Ge(100)-(2×1), with one H on each dimer atom, reaction Ge-H* + WF6 → Ge-F* + WHF5 (ligand's swap with surface hydrogen), 1.28 nm² cell by transition-state theory on r2SCAN+rVV10 (remark: not checked against measurements; a higher saddle may lie on the way; the products lie above the transition state) -> log10 of the rate in s⁻¹ per unoccupied site for gas-phase reactant at 1 Torr crossing the barrier at 100 °C -8.2, log10 of the rate in s⁻¹ per unoccupied site for gas-phase reactant at 1 Torr crossing the barrier at 200 °C -6.2, log10 of the rate in s⁻¹ per unoccupied site for gas-phase reactant at 1 Torr crossing the barrier at 300 °C -4.9, log10 of the rate in s⁻¹ per unoccupied site for gas-phase reactant at 1 Torr crossing the barrier at 400 °C -3.9, lg(k/s⁻¹), adsorbed state → TS, at 100 °C -1.8, lg(k/s⁻¹), adsorbed state → TS, at 200 °C 1.0
α-cristobalite SiO2(101) with 4.9 single silanols per nm², reaction O-Mn(EtCp)* + H2O → O-Mn(OH)* + EtCpH (co-reactant's ligand exchange; following O-H* + Mn(EtCp)2 → O-Mn(EtCp)* + EtCpH; the grafted Mn is bonded to one O and one OH of the surface), 1.63 nm² cell by transition-state theory on ωB97M-V//r2SCAN+rVV10 (remark: r2SCAN+rVV10 missed its lab check on barriers; the products lie above the transition state) -> log10 of the rate in s⁻¹ per unoccupied site for gas-phase reactant at 1 Torr crossing the barrier at 100 °C 0.9, log10 of the rate in s⁻¹ per unoccupied site for gas-phase reactant at 1 Torr crossing the barrier at 200 °C 1.0, log10 of the rate in s⁻¹ per unoccupied site for gas-phase reactant at 1 Torr crossing the barrier at 300 °C 1.2, log10 of the rate in s⁻¹ per unoccupied site for gas-phase reactant at 1 Torr crossing the barrier at 400 °C 1.3, lg(k/s⁻¹), adsorbed state → TS, at 100 °C 1.4, lg(k/s⁻¹), adsorbed state → TS, at 200 °C 3.6
otherwise H-covered Si(001)-2×1 with rebonded SB steps, reaction SiH2Br2(g) → SiH2Br* + Br* (dissociative adsorption) at two neighbouring rebonded atoms at a step's foot (bare Si and bare Si), 4.73 nm² cell by transition-state theory on rev-vdW-DF2//r2SCAN+rVV10 (remark: r2SCAN+rVV10 missed its lab check on barriers; a lower path may exist) -> log10 of the rate in s⁻¹ per unoccupied site for gas-phase reactant at 1 Torr crossing the barrier at 600 °C 3.9, log10 of the rate in s⁻¹ per unoccupied site for gas-phase reactant at 1 Torr crossing the barrier at 800 °C 3.4, log10 of the rate in s⁻¹ per unoccupied site for gas-phase reactant at 1 Torr crossing the barrier at 1000 °C 3.1